First-principles data

indium gallium oxide (amorphous, 2 In per 1 Ga), O atom (neighbours Ga at 1.91 Å (which has 4 O), Ga at 1.95 Å (6 O), In at 2.15 Å (4 O); 2.25 Å from the defect) at an O vacancy holding one H (charge +1; as H on metal; the missing O was bonded to 2 In and 1 Ga; nearest metals Ga at 1.9 Å, In at 2.0 Å, In at 2.1 Å, Ga at 3.4 Å and In at 3.6 Å) by HSE06 on r2SCAN geometries (remark: such values missed their lab check; a learned potential made the glass) → quadrupole coupling C_Q of ¹⁷O 4.76 MHz, field-gradient asymmetry η 0.28
aqueous half-reaction [MoOCl2(OH)(H2O)2] + H⁺ + e⁻ ⇌ [MoOCl2(H2O)3] by LC-ωPBE-D3(BJ)/SMD//B3LYP-D4 with no outer waters (remark: the same calculation in ωB97M-V/SMD missed its lab check; the method's mean absolute error on like measurements is 0.44 V) → standard reduction potential vs SHE -0.05 V
OH adsorbate on a bare β-Si3N4(0001) slab, molecular adsorbate, areal density 0.67 nm⁻² by r2SCAN+rVV10 (remark: the surface is metastable, as it has a lower form) → shortest bond from adsorbate O to surface Si 1.60 Å, shortest hydrogen bond (O-H···N, from the adsorbate's H to the acceptor) 1.88 Å, largest change in O-H bond length on adsorption 0.005 Å
*Al(C2H5)2(CH3O) → *Al(C2H5)2 + *CH3O on the Al-terminated (110) facet of Al3Ta by optB88-vdW//rev-vdW-DF2 (remark: this method puts whole depositions too far uphill) → reaction energy (each species adsorbed separately) 0.57 eV
single-crystal palladium with (111) surface orientation by DFT (PBEsol) → work function 5.40 eV
3-layer stack of InSe in AbbA BccB AbbA stacking, registry given bottom first, anions in caps, applied E_z = D/ε0 with z pointing up, frozen ions, vacuum potential offset is upper side minus lower side, applied ramp subtracted by HSE06 on r2SCAN+rVV10 geometries (remark: not checked against measurements) → electrostatic potential step at -2 V/nm -4290.1 mV, electrostatic potential step at 0 V/nm 0.0 mV, electrostatic potential step at 2 V/nm 4290.3 mV
gaseous SnCl2(CO), name: carbonyldichlorotin by binary-encounter-Bethe (BEB) theory on Hartree-Fock orbitals with an ωB97M-V threshold (remark: not checked against measurements) → electron-impact ionization rate coefficient (Maxwellian electrons, kT = 2 eV) 3.1e-16 m³/s, electron-impact ionization rate coefficient (Maxwellian electrons, kT = 3 eV) 2.7e-15 m³/s, electron-impact ionization rate coefficient (Maxwellian electrons, kT = 5 eV) 1.8e-14 m³/s, electron-impact ionization rate coefficient (Maxwellian electrons, kT = 10 eV) 9.2e-14 m³/s
C54 TiSi2 with Al substituted on Si sites at the (131) twin boundary, one solute atom per 0.73 nm², Miller indices for the setting with short a, intermediate b and long c by DFT (PBEsol) (remark: not checked against measurements) → segregation energy from a substitutional site in bulk TiSi2 (negative if bound) (most stable site) -0.26 eV
amorphous Ga-Zn oxide (Ga:Zn = 2:1), Zn atom (bonded to 4 O; 3.80 Å from the defect) at an O vacancy (charge 0; the missing O was bonded to 1 Ga and 2 Zn; nearest metals Zn at 1.3 Å, Ga at 1.8 Å, Zn at 2.8 Å, Ga at 3.0 Å and Zn at 3.1 Å) by r2SCAN meta-GGA (remark: not checked against measurements; a learned potential made the glass; includes a lasting rearrangement of the glass; with the core hole its sign may differ) → initial-state Zn 1s binding-energy shift (relative to its element's mean in the defect-free film) -0.14 eV, initial-state Zn 1s binding-energy shift (relative to the same atom without the defect) 0.11 eV
gas-phase reaction HfCl4(NH3) → HfCl4 + NH3 by a collision-limit estimate on PBE0-D3(BJ) (remark: not checked against measurements) → log10 of an upper bound on the high-pressure rate constant in s⁻¹ (200 °C) 6.7, log10 of an upper bound on the high-pressure rate constant in s⁻¹ (300 °C) 8.4, log10 of an upper bound on the high-pressure rate constant in s⁻¹ (400 °C) 9.7
gaseous PH2, name: phosphorus dihydride by ωB97X-D3(BJ) → harmonic wavenumber (mode 1 of 3 in ascending order) 1141 cm-1, harmonic wavenumber (mode 2 of 3 in ascending order) 2431 cm-1, harmonic wavenumber (mode 3 of 3 in ascending order) 2438 cm-1
amorphous SiO2 with 4.1 OH per nm², reaction O-[C4H12NSi]* + Ru(dmpd)2 → O-Ru(dmpd)* + [C4H12NSi]dmpd (Ru(dmpd)2 = bis(2,4-dimethylpentadienyl)ruthenium) at a full inhibitor layer of bis(dimethylamino)dimethylsilane (bound by SiMe2(NMe2)2 + H* → SiC4H12N* + C2H7N; 2.1 per nm²), 1.45 nm² cell by HSE06-D3(BJ)//r2SCAN+rVV10 (remark: not checked against measurements; a higher saddle may lie on the way; a spectator ligand has slipped on or left its metal; one patch of a glass that a learned potential made; the slab has a lower form) → transition-state energy (relative to the separated reactants) 4.04 eV, activation barrier (from the adsorbed state) 4.96 eV